Computed values

According to PBE+U, TiVO₄ (space group Cmmm, orthorhombic) (+1.6% biaxial strain parallel to (100)) has a magnetization M of 0.17 μB/atom.